initially bare Si(111), with adatoms and rest atoms (2×2), after adsorbing 3.9 Br per nm², removal of one surface atom as SiBr4(g), 1.53 nm² cell; RPBE//r²SCAN+rVV10 (remark: not checked against measurements; an upper bound); minimum removal energy over the sites sampled, any ligands coming from the surface 4.47 eV
Ge:V (Fd-3m, [V] = 3.4×10²⁰ cm⁻³, 0.781% of Ge sites), periodic array of neutral dopants, at the undoped r2SCAN lattice, no spin-orbit coupling, conduction band edge taken at L; r2SCAN (remark: not checked against measurements); conduction valley offset ΔE_Γ from the band edge (undoped host) -0.062 eV; Δ(E_Γ − E_c) of the Γ conduction valley on doping 0.004 eV; conduction valley offset ΔE_Δ from the band edge at k/k_X = 0.81 in the undoped crystal 0.346 eV
In-Ga-O in the amorphous phase (In:Ga at. ratio 1:2), O atom (bonded to 3 In; 3.43 Å from the defect) at an O vacancy (charge 0; the missing O was bonded to 2 Ga; nearest metals Ga at 1.6 Å, Ga at 1.7 Å, Ga at 2.6 Å, In at 3.3 Å and In at 3.5 Å); HSE06 on r²SCAN geometries (remark: such values missed their lab check; a learned potential made the glass); ¹⁷O quadrupolar coupling constant C_Q 5.03 MHz
amorphous Ni50Ta50 with one Ni atom replaced by Hf, mean over sites; r2SCAN (remark: not checked against measurements; a learned potential made the glass; some hops differ from the host atom's; only 2 sites gave a value; sites were chosen for an easy hop of the host's atom); binding energy of the solute–V_Ni pair at neighbouring sites (positive = bound) 0.31 eV
manganese at a Σ3 (110) twist grain boundary in body-centered cubic molybdenum, substituting for Mo, 1.19 solute atoms per nm²; r²SCAN + Landauer transport (remark: this method missed its lab check on pure metals' clean boundaries; the functionals differ widely on the added resistance; what a magnetic solute adds depends strongly on the functional; the functionals differ on the solute's moment; may not be converged); RA_↑ 1.70 fΩ m²; AR_↓ 1.68 fΩ m²
antipolar orthorhombic Pbca Hf0.5Zr0.5O2 with a beryllium cation fraction of 3.12% and a compensating oxygen-vacancy concentration of 1.56% of O sites, clamped to the polar phase's (111) plane at +2% biaxial strain, in its own lowest orientation, one quasi-random Zr16Hf15BeO63 cell; r²SCAN+rVV10; effective CN of O 3.3; mean bond distance of O to its bonded neighbours 2.122 angstrom
monoclinic ZrO2, complex formed by Hf at the Zr position and N at the O position (HfZr–NO), charge +2, spin 1/2, on the O site with 3 Zr at a mean 2.09 Å, about C1 symmetry, nucleus: Zr with 7 O at 2.03 to 2.29 Å, 3.12 Å from the atom with the most spin; PBEsol on HSE06 geometries (remark: the isotropic part is numerically unsure by about 3 MHz; the isotropic part lacks core polarization); ⁹¹Zr Fermi contact term A_iso -19.8 MHz
tetragonal (P42/nmc) HfO2 with Sc on 6.25% of the cation sites and compensating vacancies on 1.56% of the O sites, clamped to the polar phase's (111) plane at -2% biaxial strain, in its own lowest orientation, one quasi-random Hf30Sc2O63 cell; LDA (remark: the same calculation in r2SCAN+rVV10 missed its lab check; the tetragonal cell is distorted, and is tetragonal only on average); total energy relative to the ferroelectric orthorhombic (Pca2_1) film 15.9 meV per formula unit
TiN (space group Fm-3m), A step (close-packed, with a square microfacet) on the Ti-ended (111) surface, unreconstructed, one layer high; LDA on rescaled PBEsol geometries (remark: the same calculation in r2SCAN+rVV10 missed its lab check; the unreconstructed terrace may be unstable against steps); isolated-step energy per unit length (extrapolated from terrace widths of 4.3 to 12.0 Å) -218.8 meV/Å
HfZrO4 (space group Pc), Al on Zr's site next to N on O's site, polar orthorhombic phase, Hf and Zr in alternate (001) planes, charge +3, at a 3-fold site of O, C1 symmetry, local vibrational mode: the highest of 2; PBEsol at r²SCAN's lattice (remark: its lab check passed, but had no case like this); harmonic frequency 1137 cm-1
reaction Al(N(CH3)2)2I* → Al(N(CH3)2)2* + I* on Al/Cu-terminated θ-CuAl2(101); rev-vdW-DF2 (remark: this method missed its lab check); activation energy from the adsorbed reactant 0.49 eV; apparent activation barrier, referenced to the gas-phase reactant -2.02 eV
glassy SnO2, reaction Sn-O + HBr → Sn-Br + H-O of one molecule with one Sn-O bond, at one 2.04 Å bond picked for a low transition state, with the attacked Sn bonded to 6 O, and the leaving O to 3 Sn at angles of 100° and 121° to the bond; r²SCAN+rVV10 (remark: a learned potential made the glass; other bonds change too; the molecule splits at another bond first; the attacked bond doesn't fully break); ZPE correction to the reaction energy (from the gas-phase molecule and pristine glass) 0.14 eV
Ir (space group Fm-3m), randomly placed Ge atoms on Ir sites, 5.8 per 100 lattice sites; r²SCAN on PBEsol geometries; approximate Ir share of the projected DOS at the Fermi level 99 %; approximate Ge share of the projected DOS at the Fermi level 1 %
sapphire (Al2O3), complex formed by N at the O position and Zn at the Al position (NO–ZnAl), charge +1, spin 1/2, about C1 symmetry, nucleus: Al with 5 O at 1.85 to 1.96 Å and 1 N at 1.94 Å, 1.94 Å from the atom with the most spin; HSE06 (remark: this charge is never the stable one; the isotropic part lacks core polarization); isotropic ²⁷Al HFCC -15.6 MHz; b(²⁷Al) = (A_∥ − A_iso)/2 1.96 MHz
cubic In2O3, complex formed by Hf at the In position and an O interstitial (Hf_In–O_i), charge -1, C1 symmetry, local vibrational mode: the 2nd highest of 5; r2SCAN; squared amplitude of the normalized mass-weighted eigenvector on one O atom at a distance of 2.55 Å from the defect O 0.30; squared amplitude of the normalized mass-weighted eigenvector on one O atom at a distance of 2.49 Å from the defect O 0.28; fractional contribution of the defect's oxygen atom to the kinetic energy of the mode 0.16; fraction of the mode's kinetic energy on a nearby O atom 0.05; squared amplitude of the normalized mass-weighted eigenvector on one O atom at a distance of 2.46 Å from the defect O 0.04; squared amplitude of the normalized mass-weighted eigenvector on one O atom at a distance of 2.64 Å from the defect O 0.04
zinc-blende AlAs, Mn at the Al position (MnAl), in its lowest form at each charge; r2SCAN (remark: not checked against measurements); lowest principal elastic dipole moment at charge 0 (positive sign: defect expands the lattice) -2.3 eV; second-largest principal component of the elastic dipole tensor for charge state 0 (positive if the defect expands the lattice) 2.5 eV; elastic dipole tensor, max. principal value (q = 0, > 0 for expansion) 2.5 eV
TiSi (space group No. 62), Ni at the Si position (NiSi); r2SCAN (remark: not checked against measurements); solution energy of Ni relative to bulk Ni and bulk Si 0.88 eV
CoSi (space group No. 198), B20 structure, in tension along [110], other stresses relaxed; RPBE (remark: the same calculation in r2SCAN missed its lab check); theoretical tensile strength, taken at the first true-stress peak 22.8 GPa
(100) face of ZnCl2 in the δ phase, reaction Zn(SMe2)* + 2 Cl* → Zn vacancy + ZnCl2(SMe2)(g) at a top Zn atom (originally bonded to 4 Cl), 1.82 nm² cell; rev-vdW-DF2//r²SCAN+rVV10 (remark: not checked against measurements); etch product desorption energy 2.15 eV
reaction [TaOF2(OH)2(H2O)]⁻(aq) ⇌ [TaOF2(OH)3]²⁻(aq) + H⁺(aq); ωB97M-V/C-PCM//B3LYP-D4 with no outer waters and a literature proton hydration energy (remark: the same calculation in ωB97M-V/SMD missed its lab check); acid ionization constant (pK_a) at 25 °C 11.6
aqueous conversion of [Ce(C4H4O5)(H2O)6]⁺ (tricapped trigonal prismatic, doublet, ligand bound by 1 alcohol OH and 2 carboxyl O, protonated at coordinated alcohol O) to [Ce(C4H4O5)(H2O)7]⁺ (dodecahedral, doublet, ligand bound by 1 carboxyl O, protonated at alcohol O), balanced by liquid water; ligand, in any protonation state: L-malate; r²SCAN-D4/SMD//B3LYP-D4 with no outer waters (remark: not checked against measurements; Ce's f orbital was held fixed, which can move it by several kJ/mol); standard ΔG at 25 °C 1.9 kJ mol⁻¹
amorphous InGaZnO4 with a surface OH density of 6.9 nm⁻², band of the In-O stretch of OH bonded to Ga and In (mixed with the skeletal bend at OH bonded to Ga and In; skeletal bend at Mo bonded to Cl and four O; one mode per cell) at the reacting site before the step O-MoO2Cl* + H2O → O-MoO2(OH)* + HCl (earlier: MoO2Cl2 binds at O-H and loses Cl as HCl), 1.2 nm² cell; r²SCAN+rVV10 (remark: one small patch, and a learned potential made the glass); d_avg of the bonds involved in the stretching mode 2.171 angstrom; Cartesian spring constant between the bonded atoms along the internuclear axis 5.3 eV/Å²
organosilicate glass (SiCOH) with CH2 as a quarter of its bridges (modelled as Si32C16O48H32), reaction Si-O + CH3OH → Si-OCH3 + H-O of one molecule with one Si-O bond, at one 1.64 Å bond picked for a low product, with the attacked Si bonded to 3 O and 1 C, and the leaving O to 2 Si at an angle of 135° to the bond; rev-vdW-DF2 on r²SCAN+rVV10 geometries (remark: the same calculation in r2SCAN+rVV10 missed its lab check on reaction energies; the glass is a bond-switching model); energy of the product minus that of the free molecule plus the empty glass -0.22 eV
SiMe3Cl adsorbed on fluorinated hexagonal La2O3(0001), with 15.0 F per nm², coverage 0.83 per nm², intact; rev-vdW-DF2//r²SCAN+rVV10 (remark: not checked against measurements; one of several forms of this termination; the surface is metastable, as it has a lower form); adsorption energy E_ads (negative = exothermic) -0.58 eV
amorphous In-Ga-Zn oxide (In:Ga:Zn = 5:1:6), O atom (bonded to 2 In and 1 Zn; 3.10 Å from the defect) at an O vacancy with one H 2.5 Å away (charge -1; as H on metal; the missing O was bonded to 3 In; the metals nearest to the vacant site are In at 1.9 Å, In at 2.2 Å, In at 2.4 Å, In at 2.5 Å and Ga at 3.6 Å); HSE06 on r²SCAN geometries (remark: such values missed their lab check; a learned potential made the glass; it may ionize in a larger cell; metals trap two of the electrons, and in HSE06 such forms are almost never as stable as charge +1; includes a lasting rearrangement of the glass); ¹⁷O quadrupolar coupling constant C_Q 5.17 MHz
amorphous SiO2 containing one OH for every six silicon atoms (simulated as Si36O75H6), one Cl2 molecule, at one cell's bottleneck, in a ring of 11 Si and 11 O atoms, centred 2.07 Å from the nearest atom of the undisturbed glass, closest contact Cl to O 2.68 Å; r²SCAN+rVV10 (remark: the glass is a bond-switching model; counted from a lower form of the glass; a lower path may be missing); hopping distance for the barrier crossing 2.1 angstrom; Δr_max of the glass atoms (initial to final state of the jump) 0.9 angstrom; energy barrier for that single jump from its higher-energy side at coarser settings 0.29 eV; single-hop migration barrier from the deeper site (coarser settings) 0.37 eV
AlSc (space group No. 221), free-standing [111] NW (diameter 0.58 nm), 8 atoms per repeat, as Al4Sc4; r2SCAN (remark: not checked against measurements; partly reconstructed from the ideal cut; magnetic here, unlike the bulk, perhaps spuriously); energy per atom relative to the bulk crystal at 0 K 1.209 eV atom⁻¹; excess energy per unit nominal surface area at 0 K 1.46 J/m²
low quartz (SiO2), complex formed by Ge at the Si position and a Na interstitial (Ge_Si–Na_i), net spin 0 μB at charge +1 and 1 μB at charge 0, in a metastable form at charge 0; DD-r²SCAN + one-dimensional multiphonon theory with HSE06 coupling (remark: one charge is never the lowest (negative U); the carrier changes its orbital on the way; from an extrapolated curve; near or past the s-wave limit, so it only shows fast capture; such values missed their lab check badly, and real capture can be far faster); direct multiphonon electron capture cross-section at 300 K, charge state +1 6.9e-12 cm²
galena (PbS), Er on the Pb site; r²SCAN+rVV10 with HSE06 band edges (remark: a further charge may be stable; this method missed its lab check); max. stable charge state q 1 e; q_min (lowest stable charge state) 0.00 e
amorphous Ga-Zn oxide (Ga:Zn = 5:1), O atom (bonded to 2 Ga and 1 Zn; 2.80 Å from the defect) at an O vacancy (charge +2; the missing O was bonded to 2 Ga and 1 Zn; nearest metals Ga at 1.6 Å, Ga at 2.4 Å, Zn at 2.8 Å, Ga at 3.4 Å and Ga at 3.6 Å); r2SCAN (remark: such values missed their lab check; a learned potential made the glass); ¹⁷O quadrupolar coupling constant C_Q 5.93 MHz; quadrupolar asymmetry parameter η_Q 0.16
cluster of 4 Zn atoms on the bare TiC(100) surface, lowest form found, unreacted with the surface; PBEsol (remark: the same calculation in r2SCAN+rVV10 missed its lab check); −E_form per atom of the adsorbed cluster, relative to isolated adatoms (positive = stable) 0.83 eV; binding energy of one atom to the rest of the adsorbed cluster, relative to an isolated adatom (positive if bound) 1.25 eV; energy per atom relative to the bulk metal 0.37 eV; average energy per atom needed to remove all atoms of the cluster from the surface to vacuum as free atoms 1.21 eV; ΔE of fission into supported clusters of size 2 and 2 1.33 eV
anatase TiO2 (space group I41/amd), Co on Ti's site, charge 0, spin 1/2, about C2v symmetry, nucleus: Ti with 6 O at 1.94 to 1.96 Å, 3.74 Å from the atom with the most spin, mean of 2 alike; PBEsol on HSE06 geometries (remark: a lower, rearranged state exists); spin density integrated over the atom's Voronoi cell 0.004 electrons